First-principles data

r2SCAN gives cubic Ba2GaIrO6 (Fm-3m) a site moments (Ir) of 0.79 μB and a site moments (O) of 0.14 μB.
r2SCAN+rVV10 predicts that monoclinic C6H6F4N4O8 (P21/c) has a nearest neighbours (H–N) of 1.02 Å, a nearest neighbours (C–H) of 1.09 Å, a nearest neighbours (C–O) of 1.20 Å, a nearest neighbours (O–N) of 1.21 Å and a nearest neighbours (C–F) of 1.36 Å.
r2SCAN predicts that tetragonal Gd2Sc2Tl2O (I4/mmm) has a states at the Fermi level of 0.22 per eV per atom.
r2SCAN predicts that cubic Ba4Cu3ScO9 (Pm-3n) has a shear modulus of 62.9 GPa, a Young's modulus of 161 GPa, a Poisson ratio of 0.28, a density of 6.17 g/cm³, a hydrostatic bulk modulus of 124 GPa and a universal anisotropy index of 0.02.
r2SCAN gives TaGa2Al (I-4m2) a volume of 15.5 Å³/atom.
r2SCAN+rVV10 predicts that monoclinic CsInNbCl6 (C2/c) has a magnetisation of 0.041 T.
r2SCAN gives trigonal HfNbGeC (P-3m1) a band centre from the Fermi level (filled shells, Ge 4p) of -3.06 eV, an electrons per atom (filled shells, C 2p) of 3.2 and a band centre from the Fermi level (filled shells, C 2p) of -4.13 eV.
r2SCAN+rVV10 predicts that monoclinic C40H26K2O8 (C2/c) has a gap slope with pressure of -15.5 meV/GPa, a calculated gap slope with log volume of 0.27 eV, a calculated least direct gap slope with log volume of 0.29 eV and a hydrostatic bulk modulus of 17.7 GPa.
r2SCAN gives Rb3AmF8 (I4/mmm) a sizes of spin moments (with spin-orbit coupling, Am) of 3.59 μB and a net spin moment (with spin-orbit coupling) of 3.83 μB per formula unit.
r2SCAN gives cubic Hf6Ni16Si7 (Fm-3m) a reflectance (450 nm) of 51 %, a reflectance (550 nm) of 55 %, a reflectance (633 nm) of 55 % and a reflectance (650 nm) of 53 %.
r2SCAN gives tetragonal CaZn3Al (I4mm) a states at the Fermi level per eV per atom of its element (Ca 3d) of 0.51, a states at the Fermi level per eV per atom of its element (Zn 3d) of 0.010 and a states at the Fermi level per eV per atom of its element (Al 3p) of 0.60.
r2SCAN+rVV10 gives monoclinic La4PSe2S (P2/m) an elastic constant (C46) of 27.1 GPa.
r2SCAN predicts that tetragonal La3MnN5 (I4/mcm) has a site moments (Mn) of 0.83 μB.
HSE06 predicts that monoclinic Ag3Cl4F (Cc) has a sizes of the largest moments within atomic spheres (Ag) of 0.40 μB and a sizes of the largest moments within atomic spheres (Cl) of 0.15 μB.
r2SCAN predicts that rhombohedral HoMo6Se8 (R-3) has an interband ε2 (0.5 eV) of 8.5, an interband ε2 (0.75 eV) of 4.0, an interband ε2 (1 eV) of 2.3, an interband ε2 (1.25 eV) of 2.8, an interband ε2 (1.5 eV) of 5.3 and an interband ε2 (2 eV) of 12.
r2SCAN+rVV10 gives orthorhombic Pa2Sn2Se7 (Imm2) a nearest neighbours (Sn–Se) of 2.73 Å and a nearest neighbours (Pa–Se) of 2.81 Å.
r2SCAN+U+rVV10 shifted to the HSE06 gap gives triclinic K2FeSnCl6 (P-1) an onset of direct absorption at 1 per μm of 3.58 eV, a calculated onset above band gap of 0.11 eV, an onset of direct absorption at 10 per μm of 3.77 eV, a direct absorption at 589 nm of 0.00 per μm and an efficiency of an ideal solar cell 0.5 μm thick by direct absorption of 0.9 %.
r2SCAN predicts that tetragonal La2Cu3Zn5 (P-4m2) has a mean Bader charge (La) of 1.51 e, a mean Bader charge (Cu) of -0.46 e and a mean Bader charge (Zn) of -0.33 e.
r2SCAN predicts that tetragonal WNi12Ge3 (P4/mmm) has a volume of 11.2 Å³/atom.
r2SCAN gives cubic PtCu2Au (Fm-3m) a states at the Fermi level of 0.31 per eV per atom.
r2SCAN predicts that orthorhombic Ag3VS4 (Pmn21) has a shear modulus of 10.6 GPa, a Young's modulus of 30.0 GPa, a Poisson ratio of 0.41, a density of 4.73 g/cm³, a hydrostatic bulk modulus of 55.6 GPa and a universal anisotropy index of 0.36.
r2SCAN gives cubic ScZrPdAu (F-43m) a colour CIELAB (L*) of 70, a colour CIELAB (a*) of 11, a colour CIELAB (b*) of 18 and a colour CIELAB (C*) of 21.
r2SCAN shifted to the HSE06 gap with spin–orbit coupling predicts that trigonal BiInV2O8 (P-3m1) has an onset of direct absorption at 1 per μm of 3.78 eV, a calculated onset above band gap of 0.22 eV, an onset of direct absorption at 10 per μm of 4.01 eV, a direct absorption at 589 nm of 0.00 per μm and an efficiency of an ideal solar cell 0.5 μm thick by direct absorption of 0.3 %.
r2SCAN+rVV10 shifted to the HSE06 gap gives K4HCl2F (P2/m) a refractive index at long wavelengths of 1.53, an electronic permittivity of 2.35, a refractive index at 589 nm of 1.55, a birefringence at long wavelengths of 0.008, a birefringence at 589 nm of 0.008 and a Abbe number of 41.